Task: estimate the r2SCAN result for PtAu5 (C2/m).
Answer: density 19.09 g/cc, energy above the convex hull of competing phases 11 meV/atom, cohesive energy per atom 3.79 eV/atom and density of states at the Fermi level 0.31 per eV per atom

Q: What does r2SCAN give for hexagonal CaAg2Zn3 (P6/mmm)?
A: The density is 6.79 g/cc, the energy above the convex hull of competing phases is -1 meV/atom, the cohesive energy per atom is 2.28 eV/atom and the density of states at the Fermi level is 0.39 per eV per atom.

Q: What does r2SCAN give for hexagonal SmCuPb (P6_3mc)?
A: The density is 10.02 g/cc and the density of states at the Fermi level is 0.127 per eV per atom.

Task: estimate the r2SCAN+rVV10 result for tetragonal LaRuAl4Ge2 (P4/mmm).
Answer: density 5.48 g/cc, energy above the convex hull of competing phases 31 meV/atom, cohesive energy per atom 4.85 eV/atom and density of states at the Fermi level 0.28 per eV per atom

As measured, KH2PO4 (I-42d) has a density of 2.332 g/cm³.
Task: estimate the r2SCAN+rVV10 result for triclinic KH2PO4 (P-1).
Answer: density 2.40 g/cc, energy above the convex hull of competing phases 7 meV/atom and cohesive energy per atom 4.56 eV/atom

Q: What does r2SCAN give for tetragonal Y3Ru2Au (P4/mmm)?
A: The density is 8.90 g/cc, the energy above the convex hull of competing phases is 0 meV/atom, the cohesive energy per atom is 5.28 eV/atom and the density of states at the Fermi level is 0.49 per eV per atom.

Task: estimate the r2SCAN result for Sc5Ge4 (Pnma).
Answer: density 4.80 g/cc, energy above the convex hull of competing phases -6 meV/atom, cohesive energy per atom 4.89 eV/atom and density of states at the Fermi level 0.45 per eV per atom

Q: What does r2SCAN+rVV10 give for hexagonal KIn2Sb2 (P6_3/mmc)?
A: The density is 4.83 g/cc, the energy above the convex hull of competing phases is 64 meV/atom, the cohesive energy per atom is 2.68 eV/atom and the density of states at the Fermi level is 0.28 per eV per atom.

Experiment gives Ca2MnO4 (I4/mmm) a density of 4.067 g/cm³ (K2NiF4 type, powder, 298 K, from measured lattice constants, X-ray density).
Q: What does r2SCAN give for tetragonal Ca2MnO4 (I4/mmm)?
A: The density is 4.12 g/cc, the energy above the convex hull of competing phases is 6 meV/atom and the cohesive energy per atom is 5.49 eV/atom.

Task: estimate the r2SCAN result for tetragonal CeCoGe3 (I4mm).
Answer: density 7.66 g/cc, energy above the convex hull of competing phases -29 meV/atom, cohesive energy per atom 4.61 eV/atom and density of states at the Fermi level 0.43 per eV per atom

Q: What does r2SCAN give for monoclinic Nb25S48 (Cm)?
A: The density is 4.38 g/cc, the energy above the convex hull of competing phases is -2 meV/atom, the cohesive energy per atom is 5.38 eV/atom and the density of states at the Fermi level is 0.29 per eV per atom.

Q: What does r2SCAN give for tetragonal MgPt5Ge (P4/mmm)?
A: The density is 16.06 g/cc, the energy above the convex hull of competing phases is 0 meV/atom, the cohesive energy per atom is 5.40 eV/atom and the density of states at the Fermi level is 0.60 per eV per atom.